DFT results

Calculations on a sodium substitutional on magnesium adjacent to a nitrogen substitutional on oxygen in MgO (Q = 0, S = 1, pseudo-C2v symmetry) with r2SCAN on HSE06 geometries (remark: such values missed their lab check; not corrected for spin contamination) yield an axial ZFS D$_{SS}$ from the spin-spin interaction alone of 37984 MHz and a magnitude of the transverse zero-field splitting from dipolar spin-spin coupling alone of 177 MHz.
Calculations on a beryllium substitutional on silicon in β-SiC (3C polytype, charge 0, spin 1, about C2v symmetry) with DD-PBE0 on HSE06 geometries (remark: such values missed their lab check; not corrected for spin contamination; D's sign means little) yield an axial ZFS D$_{SS}$ from the spin-spin interaction alone of 1772 MHz and a magnitude of the transverse zero-field splitting from dipolar spin-spin coupling alone of 518 MHz.
Calculations on C on O's site next to Ge on Al's site in α-Al2O3 in R-3c (charge +1, spin 1, about C1 symmetry) with PBEsol on HSE06 geometries (remark: such values missed their lab check; not corrected for spin contamination) yield an axial ZFS D$_{SS}$ from the spin-spin interaction alone of 18431 MHz and a magnitude of the transverse zero-field splitting from dipolar spin-spin coupling alone of 174 MHz.
With r2SCAN on HSE06 geometries, we obtain for a carbon substitutional on nitrogen adjacent to a carbon substitutional on nitrogen in orthorhombic Si$_{2}$N$_{2}$O in Cmc2$_{1}$, #36 (charge state 0, total spin 1, approximate point group C1) (remark: such values missed their lab check; not corrected for spin contamination) an axial ZFS D$_{SS}$ from the spin-spin interaction alone of 3132 MHz and a magnitude of the transverse zero-field splitting from dipolar spin-spin coupling alone of 499 MHz.